{"formula": "rhombohedral Al12Pt6Ba", "sg": "R-3m", "xc": "r2SCAN", "CIELAB lightness": 78, "a* value": 2, "CIELAB b* (+ yellow, − blue)": 0.00, "chroma (C*ab)": 2}